DFT results

amorphous multicomponent oxide with In, Ga and Zn cations in a mole ratio of 2:1:3, O atom (bonded to 2 In and 1 Zn; 3.19 Å from the defect) at interstitial H (charge -1; as H on metal; nearest metals Ga at 1.6 Å, In at 1.9 Å, Zn at 2.7 Å, Zn at 3.0 Å and Ga at 3.2 Å) / r²SCAN (remark: such values missed their lab check; a learned potential made the glass; usually not the lowest form at this charge) / C_Q(¹⁷O): 5.74 MHz / electric field gradient asymmetry parameter: 0.62
amorphous multicomponent oxide with In, Ga and Zn cations in a mole ratio of 1:3:6, O atom (bonded to 1 Ga and 2 Zn; 3.35 Å from the defect) at an O vacancy holding one H (charge +1; as H on metal; the missing O was bonded to 4 Zn; nearest metals Zn at 2.0 Å, Zn at 2.0 Å, Zn at 2.9 Å, Zn at 2.9 Å and Zn at 3.3 Å) / HSE06 on r²SCAN geometries (remark: such values missed their lab check; a learned potential made the glass; the sign means little, as η is near 1) / C_Q(¹⁷O): 2.63 MHz
a-InGaO (In:Ga = 1:5), O atom (bonded to 3 Ga; 3.11 Å from the defect) at interstitial H (charge -1; as a hydroxyl; nearest metals Ga at 2.3 Å, Ga at 2.6 Å, In at 2.7 Å, Ga at 2.8 Å and Ga at 3.1 Å) / LAK on r²SCAN geometries (remark: such values missed their lab check; a learned potential made the glass; metals trap two of the electrons, and in HSE06 such forms are almost never as stable as charge +1) / C_Q(¹⁷O): -5.28 MHz
a-GaZnO (Ga:Zn = 1:5), O atom (bonded to 4 Zn; 3.97 Å from the defect) at an O vacancy (charge 0; the missing O was bonded to 4 Zn; nearest metals Zn at 1.3 Å, Zn at 1.7 Å, Zn at 1.8 Å, Zn at 2.9 Å and Zn at 3.5 Å) / r²SCAN (remark: such values missed their lab check; a learned potential made the glass) / C_Q(¹⁷O): -2.36 MHz / electric field gradient asymmetry parameter: 0.59
amorphous In-Ga-Zn oxide (In:Ga:Zn = 1:2:1), O atom (bonded to 2 In, 1 Ga and 1 Zn at 1.85 to 2.39 Å), defect-free, quenched sample 5 / HSE06 on r²SCAN geometries (remark: such values missed their lab check; a learned potential made the glass) / C_Q(¹⁷O): 4.17 MHz
amorphous multicomponent oxide with In, Ga and Zn cations in a mole ratio of 3:2:1, O atom (bonded to 1 Ga and 2 Zn; 3.00 Å from the defect) at an O vacancy holding one H (charge +1; as H on metal; the missing O was bonded to 1 Ga and 3 Zn; nearest metals Ga at 1.8 Å, Zn at 2.1 Å, Zn at 2.4 Å, Zn at 2.5 Å and In at 3.2 Å) / r²SCAN (remark: such values missed their lab check; a learned potential made the glass) / C_Q(¹⁷O): 4.31 MHz / electric field gradient asymmetry parameter: 0.47
amorphous Ga-Zn oxide (Ga:Zn = 2:1), O atom (bonded to 2 Ga and 1 Zn; 3.10 Å from the defect) (the higher in coupling of 2 such) at interstitial H (charge +1; as a hydroxyl; nearest metals Zn at 2.4 Å, Ga at 2.4 Å, Ga at 2.6 Å, Zn at 2.6 Å and Ga at 2.8 Å) / HSE06 on r²SCAN geometries (remark: such values missed their lab check; a learned potential made the glass; includes a lasting rearrangement of the glass) / C_Q(¹⁷O): 5.62 MHz
amorphous In-Ga-Zn oxide (In:Ga:Zn = 4:1:1), O atom (bonded to 2 In, 1 Ga and 1 Zn; 3.78 Å from the defect) at an O vacancy (charge 0; the missing O was bonded to 3 In; nearest metals In at 1.5 Å, In at 2.3 Å, In at 2.8 Å, In at 3.8 Å and In at 3.9 Å) / LAK on r²SCAN geometries (remark: such values missed their lab check; a learned potential made the glass; includes a lasting rearrangement of the glass) / C_Q(¹⁷O): -2.88 MHz
a-InGaO (In:Ga = 2:1), O atom (bonded to 2 In and 2 Ga; 3.41 Å from the defect) at an O vacancy (charge 0; the missing O was bonded to 4 In; nearest metals In at 1.7 Å, In at 1.9 Å, In at 2.3 Å, In at 2.4 Å and Ga at 3.5 Å) / r²SCAN (remark: such values missed their lab check; a learned potential made the glass; it may ionize in a larger cell; the sign means little, as η is near 1) / C_Q(¹⁷O): 3.39 MHz / electric field gradient asymmetry parameter: 0.96
a-GaZnO (Ga:Zn = 1:1), O atom (bonded to 1 Ga and 2 Zn; 3.68 Å from the defect) at interstitial H (charge +1; as a hydroxyl; nearest metals Zn at 2.4 Å, Ga at 2.4 Å, Zn at 2.4 Å, Ga at 2.6 Å and Zn at 3.0 Å) / r²SCAN (remark: such values missed their lab check; a learned potential made the glass) / C_Q(¹⁷O): 5.31 MHz / electric field gradient asymmetry parameter: 0.34
a-InZnO (In:Zn = 1:5), O atom (bonded to 4 Zn; 3.90 Å from the defect) at interstitial H (charge +1; as a hydroxyl; nearest metals Zn at 2.4 Å, Zn at 2.4 Å, Zn at 2.6 Å, Zn at 2.6 Å and In at 2.7 Å) / r²SCAN (remark: such values missed their lab check; a learned potential made the glass) / C_Q(¹⁷O): -1.08 MHz / electric field gradient asymmetry parameter: 0.69
Ga$_2$O$_3$ in the amorphous phase, O atom (bonded to 3 Ga at 1.88 to 1.91 Å), melt-quench model no. 5, without defects / HSE06 on r²SCAN geometries (remark: such values missed their lab check; a learned potential made the glass) / C_Q(¹⁷O): 4.85 MHz
amorphous multicomponent oxide with In, Ga and Zn cations in a mole ratio of 5:1:6, O atom (bonded to 2 In and 2 Zn; 2.57 Å from the defect) at interstitial H (charge +1; as a hydroxyl; nearest metals In at 2.6 Å, In at 2.6 Å, Zn at 2.7 Å, Zn at 2.7 Å and In at 3.0 Å) / LAK on r²SCAN geometries (remark: such values missed their lab check; a learned potential made the glass) / C_Q(¹⁷O): 3.92 MHz
a-GaZnO (Ga:Zn = 5:1), O atom (bonded to 2 Ga and 1 Zn; 2.54 Å from the defect) at interstitial H (charge -1; as a hydroxyl; nearest metals Ga at 2.5 Å, Zn at 2.5 Å, Ga at 2.6 Å, Ga at 2.7 Å and Ga at 2.9 Å) / LAK on r²SCAN geometries (remark: such values missed their lab check; a learned potential made the glass; metals trap two of the electrons) / C_Q(¹⁷O): 4.70 MHz
a-InZnO (In:Zn = 1:2), O atom (bonded to 4 In; 3.06 Å from the defect) at interstitial H (charge -1; as a hydroxyl; nearest metals In at 2.5 Å, In at 2.6 Å, In at 2.8 Å, In at 2.9 Å and In at 3.3 Å) / HSE06 on r²SCAN geometries (remark: such values missed their lab check; a learned potential made the glass; metals trap two of the electrons, and in HSE06 such forms are almost never as stable as charge +1; includes a lasting rearrangement of the glass) / C_Q(¹⁷O): -2.67 MHz
a-InZnO (In:Zn = 2:1), O atom (bonded to 4 In at 2.18 to 2.26 Å), melt-quench model no. 4, without defects / HSE06 on r²SCAN geometries (remark: such values missed their lab check; a learned potential made the glass) / C_Q(¹⁷O): 2.14 MHz
amorphous multicomponent oxide with In, Ga and Zn cations in a mole ratio of 2:1:1, O atom (bonded to 1 In, 1 Ga and 2 Zn; 3.26 Å from the defect) at an O vacancy with one H 2.6 Å away (charge -1; as H on metal; the missing O was bonded to 2 In and 2 Zn; the metals nearest to the vacant site are Zn at 1.6 Å, In at 1.9 Å, In at 2.1 Å, Zn at 2.5 Å and Zn at 3.5 Å) / HSE06 on r²SCAN geometries (remark: such values missed their lab check; a learned potential made the glass; metals trap two of the electrons, and in HSE06 such forms are almost never as stable as charge +1) / C_Q(¹⁷O): -1.48 MHz
In$_2$O$_3$ in the amorphous phase, O atom (bonded to 4 In; 2.49 Å from the defect) at an O vacancy (charge +2; the missing O was bonded to 3 In; nearest metals In at 2.2 Å, In at 2.4 Å, In at 2.6 Å, In at 3.0 Å and In at 3.4 Å) / r²SCAN (remark: such values missed their lab check; a learned potential made the glass) / C_Q(¹⁷O): 2.39 MHz / electric field gradient asymmetry parameter: 0.60
amorphous In-Ga oxide (In:Ga = 1:1), O atom (bonded to 2 In and 1 Ga; 3.32 Å from the defect) at an O vacancy with one H 3.7 Å away (charge -1; as H on metal; the missing O was bonded to 1 In and 2 Ga; the metals nearest to the vacant site are In at 1.5 Å, In at 2.0 Å, In at 2.4 Å, In at 3.3 Å and Ga at 3.3 Å) / r²SCAN (remark: such values missed their lab check; a learned potential made the glass; it may ionize in a larger cell; metals trap two of the electrons, and in HSE06 such forms are almost never as stable as charge +1) / C_Q(¹⁷O): 5.66 MHz / electric field gradient asymmetry parameter: 0.14
amorphous multicomponent oxide with In, Ga and Zn cations in a mole ratio of 3:1:1, O atom (bonded to 3 In and 1 Zn; to 3 In without the defect; 3.00 Å from the defect) at an O vacancy (charge +2; the missing O was bonded to 3 In and 1 Zn; nearest metals In at 2.5 Å, In at 2.6 Å, Zn at 2.7 Å, In at 2.9 Å and In at 3.4 Å) / LAK on r²SCAN geometries (remark: such values missed their lab check; a learned potential made the glass) / C_Q(¹⁷O): -4.46 MHz
amorphous In-Zn oxide (In:Zn = 5:1), O atom (bonded to 4 In; 3.45 Å from the defect) at an O vacancy (charge +2; the missing O was bonded to 3 In; nearest metals In at 1.9 Å, In at 2.0 Å, In at 2.2 Å, In at 3.7 Å and In at 3.9 Å) / LAK on r²SCAN geometries (remark: such values missed their lab check; a learned potential made the glass) / C_Q(¹⁷O): 2.52 MHz
amorphous multicomponent oxide with In, Ga and Zn cations in a mole ratio of 2:3:1, O atom (bonded to 1 In and 2 Ga; 2.71 Å from the defect) at an O vacancy with one H 3.0 Å away (charge -1; as H on metal; the missing O was bonded to 2 Ga and 1 Zn; the metals nearest to the vacant site are Zn at 1.8 Å, In at 2.0 Å, In at 2.5 Å, Ga at 3.3 Å and Ga at 3.5 Å) / r²SCAN (remark: such values missed their lab check; a learned potential made the glass; metals trap two of the electrons, and in HSE06 such forms are almost never as stable as charge +1; includes a lasting rearrangement of the glass) / C_Q(¹⁷O): 4.66 MHz / electric field gradient asymmetry parameter: 0.43
a-InGaO (In:Ga = 1:2), O atom (neighbours Ga at 1.88 Å (which has 4 O), Ga at 1.93 Å (4 O), In at 2.15 Å (5 O); 2.35 Å from the defect) at interstitial H (charge -1; as H on metal; nearest metals Ga at 1.6 Å, Ga at 1.8 Å, Ga at 2.9 Å, Ga at 3.1 Å and In at 3.2 Å) / r²SCAN (remark: such values missed their lab check; a learned potential made the glass; usually not the lowest form at this charge; includes a lasting rearrangement of the glass) / C_Q(¹⁷O): 4.04 MHz / electric field gradient asymmetry parameter: 0.46
amorphous InGaZnO4, O atom (bonded to 1 In, 1 Ga and 1 Zn; 2.87 Å from the defect) at an O vacancy holding one H (charge -1; as H on metal; the missing O was bonded to 1 In, 1 Ga and 1 Zn; nearest metals Ga at 1.7 Å, Zn at 1.7 Å, In at 2.4 Å, Ga at 2.6 Å and In at 2.9 Å) / HSE06 on r²SCAN geometries (remark: such values missed their lab check; a learned potential made the glass; it may ionize in a larger cell; metals trap two of the electrons, and in HSE06 such forms are almost never as stable as charge +1) / C_Q(¹⁷O): 4.77 MHz
amorphous multicomponent oxide with In, Ga and Zn cations in a mole ratio of 10:1:1, O atom (bonded to 2 In and 1 Ga; 3.01 Å from the defect) at an O vacancy (charge +2; the missing O was bonded to 4 In; nearest metals In at 2.3 Å, In at 2.5 Å, In at 2.5 Å, In at 3.1 Å and In at 3.6 Å) / LAK on r²SCAN geometries (remark: such values missed their lab check; a learned potential made the glass) / C_Q(¹⁷O): 3.74 MHz
a-InZnO (In:Zn = 1:3), O atom (bonded to 1 In and 3 Zn at 1.96 to 2.14 Å), melt-quench model no. 6, without defects / r²SCAN (remark: such values missed their lab check; a learned potential made the glass) / C_Q(¹⁷O): -2.93 MHz / electric field gradient asymmetry parameter: 0.32
a-GaZnO (Ga:Zn = 1:2), O atom (bonded to 2 Ga and 2 Zn at 1.94 to 2.05 Å), melt-quench model no. 5, without defects / r²SCAN (remark: such values missed their lab check; a learned potential made the glass) / C_Q(¹⁷O): 3.02 MHz / electric field gradient asymmetry parameter: 0.58
amorphous multicomponent oxide with In, Ga and Zn cations in a mole ratio of 1:3:2, O atom (bonded to 2 Ga and 2 Zn; 3.80 Å from the defect) at an O vacancy with one H 2.5 Å away (charge -1; as H on metal; the missing O was bonded to 2 In, 1 Ga and 1 Zn; the metals nearest to the vacant site are In at 1.8 Å, In at 1.9 Å, Ga at 2.3 Å, Zn at 2.5 Å and Zn at 3.7 Å) / r²SCAN (remark: such values missed their lab check; a learned potential made the glass; metals trap two of the electrons, and in HSE06 such forms are almost never as stable as charge +1; the sign means little, as η is near 1) / C_Q(¹⁷O): -2.84 MHz / electric field gradient asymmetry parameter: 0.91
amorphous multicomponent oxide with In, Ga and Zn cations in a mole ratio of 1:4:1, O atom (bonded to 1 In and 2 Ga at 1.84 to 2.12 Å), melt-quench model no. 5, without defects / r²SCAN (remark: such values missed their lab check; a learned potential made the glass) / C_Q(¹⁷O): 5.71 MHz / electric field gradient asymmetry parameter: 0.45